Calculated properties

GGA-PBEsol gives Hf2WTiO8 [Pm] an electronic density of states near the Fermi level (within about 0.4 eV) of 0.395 states/eV per atom, a spin polarisation in the vicinity of the Fermi level of 18.21 % and a maximum site-projected spin moment of 0.246 μ_B. GGA-PBEsol gives Ni3PtRu2Co [Imm2] an electronic density of states near the Fermi level (within about 0.4 eV) of 1.401 states/eV per atom, a spin polarisation in the vicinity of the Fermi level of -3.87 %, a maximum site-projected spin moment of 1.087 μ_B and a mixing energy relative to CoPt3Ni3 and CoRu3Ni3 in the Imm2 structure of 17.13 meV atom⁻¹. vdW-DF-C09 gives a neutral Al vacancy defect (9-fold site) in Al3Cu3Ir2 [P3m1] (supercell of 32 atoms) an electronic density of states near the Fermi level (within about 0.4 eV) of 0.353 states/eV per atom. r²SCAN predicts that NiMnCaP2 [I-4m2] (remark: doubtful: it relaxed to a cell whose proportions differ from the given one's by over 8%) has an E_f of -0.82 eV per atom. LDA gives the (100) surface of Cu2Ru3O8 [C2/m] (9.4 Å film) a magnetization M of 0.08 μB/atom. r²SCAN+rVV10 predicts that the (10-10) surface of IrRh2CoAl4 [R-3m] (3.6 Å film) has an electronic density of states near the Fermi level (within about 0.2 eV) of 0.415 states/eV per atom, a spin polarisation in the vicinity of the Fermi level of -19.97 % and a maximum site-projected spin moment of 1.867 μ_B. HLE17 gives La3CSb [P63/mmc] an electronic density of states near the Fermi level (within about 0.2 eV) of 2.019 states/eV per atom. LDA (VWN) predicts that a (0001) thin film of Ga2Mg (film thickness ~10 Å) (remark: doubtful) has an electronic density of states near the Fermi level (within about 0.2 eV) of 0.447 states/eV per atom. LDA predicts that the (11-20) surface of Sc3Zr [P-6m2] (8.1 Å film) (remark: doubtful: it includes the strain energy of another functional's geometry) has a surface energy σ of 1.52 J m-2. r²SCAN+rVV10 predicts that Al6Ni (11-20) [R-3] (t_film = 11.0 Å) has a surface energy σ of 1.22 J m-2. HSE gives O-site S (next to 2 Ru and 1 W) in WRuO5 [Amm2] (sublattice concentration 1/20) (remark: doubtful: the cells may differ in a second way, such as a distortion that only some of them made, so their differences needn't come from the stated change) an electronic density of states near the Fermi level (within about 0.4 eV) of 0.133 states/eV per atom. r²SCAN+SOC gives WVNbTa (110) [F-43m] (t_film = 11.2 Å) an electronic density of states near the Fermi level (within about 0.2 eV) of 1.187 states/eV per atom. GGA-PBEsol gives a (100) thin film of Sn2ZnY (t ≈ 9 Å, outermost Sn atoms replaced with In) a calculated bandgap of 0.00 eV. r²SCAN gives a neutral Cu antisite on the Po site in CuBa2PoO6 [Fm-3m] (40-atom supercell, elemental reference states) (remark: doubtful) a defect formation enthalpy ΔHf of 3.25 eV. optB88-vdW gives the (10-11) surface of Co4Pd [R-3m] (6.6 Å film) an electron work function of 4.54 eV. r²SCAN gives MoNbCr2N4 (11-20) [P3m1] (t_film = 7.0 Å) an electronic density of states near the Fermi level (within about 0.2 eV) of 0.624 states/eV per atom. r²SCAN predicts that GaRhSb (110) [F-43m] (t_film = 6.5 Å) has a surface energy σ of 0.93 J m-2. HSE gives Sc6Mg2N (111) [Fm-3m] (t_film = 5.2 Å) an electron work function of 3.77 eV. PET-OMAD-S (machine-learned potential) predicts that Al4Zn4Mg5 (101) [I4/m] (t_film = 11.3 Å) has a surface energy σ of 0.90 J m-2. GGA-PBEsol predicts that a neutral Sn vacancy in Ru2GeSn [P4/mmm] (32-atom cell, from the pure elements) has a defect formation enthalpy ΔHf of 1.05 eV. LDA gives a 2D slab of Sb2STe2 [P2/m] (1-layer slab) an EA of 5.01 eV. GGA-PBEsol gives AlGaSSe2 [Cc] an elastic-constant Debye temperature TD of 265.8 K. LDA predicts that a neutral Cd vacancy defect (site 1 of 4) in Cd7S5Se2 [I-4m2] (supercell of 28 atoms) (remark: doubtful: the moment doesn't fit the electron count, so bands are partly filled on this k-mesh) has a total spin magnetic moment of the cell of 0.622 μ_B and a maximum site-projected spin moment of 0.251 μ_B. LDA predicts that S-site As in ordered ZnS0.25Se0.75 [P-43m] (sublattice concentration 1/4) (remark: doubtful: it includes the strain energy of another functional's geometry) has a substitutional energy of 2.38 eV. HISS predicts that the (100) surface of AgAl3 [P4/nmm] (8.6 Å film) has a calculated bandgap of 0.00 eV. mBEEF gives Co substituting for Fe in Sc3FeSi3 [C2/m] (1 in 6) (remark: doubtful: it includes the strain energy of another functional's geometry) a substitutional energy of -0.59 eV. r²SCAN+rVV10 predicts that Pb substituting for In in L12 Pt3In [Pm-3m] (25% Pb) has an electronic density of states near the Fermi level (within about 0.4 eV) of 0.592 states/eV per atom. GGA-PBEsol predicts that Pr-site La in Ni2PrGe2 [I4/mmm] (sublattice concentration 1/5) has a spin polarisation in the vicinity of the Fermi level of 51.47 %, a total spin magnetic moment of the cell of 8.047 μ_B and a maximum site-projected spin moment of 1.965 μ_B. HSE predicts that a neutral Ru-on-Zr antisite (7-fold site) in Zr5RuSb3 [P63/mcm] (36-atom cell) has an electronic density of states near the Fermi level (within about 0.4 eV) of 0.504 states/eV per atom. Experimentally, undoped CdSe (hexagonal, P63mc) has a band gap of 1.7 eV. DD-RSH-CAM predicts that Zn substituting for Cd in wurtzite CdSe [P63mc] (4.17% Zn) (remark: doubtful: differences from other cells or methods may come from unequal k-meshes, smearings or other settings) has a calculated maximum gap around the Fermi energy of 2.028 eV and a calculated gap between the highest occupied and lowest unoccupied levels of 2.028 eV. optB88-vdW predicts that Sc-site Y in scandium monosulfide (ScS) [P63/mmc] (sublattice concentration 1/18) has an electronic density of states near the Fermi level (within about 0.4 eV) of 0.601 states/eV per atom. r²SCAN predicts that ScIrGa2 [P21/m] (remark: doubtful: two programs disagree under PBEsol) has a b of 6.595 Å.